First-principles data

At the r2SCAN level, NaLa10Ru4Rh6Si9 (I4mm) (remark: the magnetic order is undecided) shows a maximum magnetic moment on an individual atom of 0.21 Bohr magnetons, a net magnetization of 0.03 T and an absolute DOS spin polarization at E_F of 10 %.
At the r2SCAN level, Au20 Co18 Ge3 (P3) (remark: the magnetic order is undecided) shows a maximum magnetic moment on an individual atom of 1.98 Bohr magnetons, a net magnetization of 0.62 T, an absolute DOS spin polarization at E_F of 49 % and a ferromagnetic stabilization energy relative to the lowest competing magnetic order of 0.0 meV per magnetic atom.
According to r2SCAN, ZrFeGe2 (Pbam) has a maximum magnetic moment on an individual atom of 2.56 Bohr magnetons, a net magnetization of 0.00 T, an absolute DOS spin polarization at E_F of 0.00 % and a ferromagnetic stabilization energy relative to the lowest competing magnetic order of -30 meV per magnetic atom.
According to r2SCAN, As1 B2 Fe1 Ni4 Zn2 (P4/mbm) has a maximum magnetic moment on an individual atom of 1.71 Bohr magnetons, a net magnetization of 0.00 T, an absolute DOS spin polarization at E_F of 0.00 % and a ferromagnetic stabilization energy relative to the lowest competing magnetic order of -38 meV per magnetic atom.
According to r2SCAN, CoRhGe2 (P21/c) has a maximum magnetic moment on an individual atom of 1.21 Bohr magnetons, a net magnetization of 0.00 T, an absolute DOS spin polarization at E_F of 0.00 % and a ferromagnetic stabilization energy relative to the lowest competing magnetic order of -39 meV per magnetic atom.
According to r2SCAN+U, Ca2MnCr2VO8 (Pc) has a maximum magnetic moment on an individual atom of 3.36 Bohr magnetons, a net magnetization of 0.00 T and a ferromagnetic stabilization energy relative to the lowest competing magnetic order of -18 meV per magnetic atom.
At the r2SCAN+U level, As2 Ni1 O4 (P4₂/mbc) shows a maximum magnetic moment on an individual atom of 1.70 Bohr magnetons, a net magnetization of 0.00 T and a ferromagnetic stabilization energy relative to the lowest competing magnetic order of -7 meV per magnetic atom.
According to r2SCAN+U, Mg1 O7 V3 (Pnma) (remark: the magnetic order is undecided) has a maximum magnetic moment on an individual atom of 0.72 Bohr magnetons, a net magnetization of 0.00 T and a ferromagnetic stabilization energy relative to the lowest competing magnetic order of 0.0 meV per magnetic atom.
According to r2SCAN+U, Ag1 C1 Fe1 O6 Se1 (R3) has a maximum magnetic moment on an individual atom of 4.00 Bohr magnetons, a net magnetization of 0.00 T and a ferromagnetic stabilization energy relative to the lowest competing magnetic order of -14 meV per magnetic atom.
According to r2SCAN, TiNiSb (F-43m) has a maximum magnetic moment on an individual atom of 0.46 Bohr magnetons, a net magnetization of 0.00 T, an absolute DOS spin polarization at E_F of 0.00 % and a ferromagnetic stabilization energy relative to the lowest competing magnetic order of -10 meV per magnetic atom.
According to r2SCAN, Ag3Zn4F12 (Im-3) (remark: the magnetic order is undecided) has a maximum magnetic moment on an individual atom of 0.23 Bohr magnetons, a net magnetization of 0.05 T, an absolute DOS spin polarization at E_F of 100 % and a ferromagnetic stabilization energy relative to the lowest competing magnetic order of 0.0 meV per magnetic atom.
According to r2SCAN+rVV10, Ba6 Cs1 O18 Ru4 Ti1 (P3m1) has a maximum magnetic moment on an individual atom of 1.37 Bohr magnetons, a net magnetization of 0.00 T and a ferromagnetic stabilization energy relative to the lowest competing magnetic order of -55.9 meV per magnetic atom.